* Cd5S2SeTe2 [Cm], (010) surface, 4.3 Å film: r2SCAN ionization potential 5.92 eV
* CaPtH₄ [Immm, No. 71], (110) face, 12.0-Å-thick slab: HISS ionization potential 6.39 eV
* BeCdSe₂ [Pmn2₁, No. 31], (100) face, 9.7-Å-thick slab: r2SCAN ionization potential 6.14 eV
* Al₂Si₂O₇ [P2₁/c, No. 14], (010) face, 4.7-Å-thick slab: r2SCAN ionization potential 7.74 eV
* BaZnGe, (11-20) thin film, roughly 9 angstroms thick: r2SCAN-L ionization potential 2.96 eV
* Ca₂CdO₃ [P-3m1, No. 164], (10-10) face, 11.7-Å-thick slab: PBEsol ionization potential 3.48 eV
* ordered CdSe₀.₄Te₀.₆ [Imm2, No. 44], (100) face, 6.7-Å-thick slab: r2SCAN ionization potential 5.64 eV
* Sr3SiO [Pnma], (001) surface, 3.5 Å film: r2SCAN+D4 ionization potential 2.50 eV
* CdPbAsP [Cc, No. 9], (010) face, 4.3-Å-thick slab: PBEsol ionization potential 5.17 eV
* Na₄SnSe₄ [P-42₁c, No. 114], (001) face, 3.6-Å-thick slab: WC ionization potential 5.55 eV
* At₂Br [C2, No. 5], two-dimensional structure, 3L: rVV10 ionization potential 5.95 eV
* ordered BaS₀.₂Se₀.₈ [Immm, No. 71], (100) face, 6.9-Å-thick slab: PBEsol ionization potential 3.54 eV
* RbAuSeS₂ [C2/c, No. 15], (110) face, 10.9-Å-thick slab: sX-LDA ionization potential 5.74 eV
* Mg₂Sn₂GeO₈ [C2/m, No. 12], (100) face, 15.0-Å-thick slab: rev-vdW-DF2 ionization potential 6.35 eV
* LaNbO4 [P2/c], (010) surface, 17.0 Å film: HSEsol+SOC ionization potential 7.88 eV
* YFBr₂ [Immm, No. 71], two-dimensional structure, 3L: vdW-DF2 ionization potential 7.68 eV
* RbSrCl₂Br [P4/mbm, No. 127], (100) face, 7.6-Å-thick slab: MVS ionization potential 7.18 eV
* SrMgGe [Pnma, No. 62], (001) face, 16.9-Å-thick slab: HISS ionization potential 2.37 eV
* BaCa₂P₂ [P-3m1, No. 164], (10-11) face, 7.2-Å-thick slab: PBEsol ionization potential 3.38 eV
* Pd₂TeSe₆ [P-31m, No. 162], (0001) face, 4.8-Å-thick slab: r2SCAN ionization potential 5.42 eV
* Bi2Te2Se [P21/m], (010) surface, 8.7 Å film: LDA (remark: doubtful: the cells may differ in a second way, such as a distortion that only some of them made, so their differences needn't come from the stated change) ionization potential 5.39 eV
* Pt2SSe3, sheet: r2SCAN ionization potential 6.12 eV
* Sr₂Cu₂ZnO₂S₂ [I4/mmm, No. 139], (100) face, 6.0-Å-thick slab: LDA ionization potential 4.13 eV
* ordered Ga₀.₇₅Al₀.₂₅As₀.₇₅Sb₀.₂₅ [R3m, No. 160], (11-20) face, 10.2-Å-thick slab: PBEsol+D3(BJ) ionization potential 4.79 eV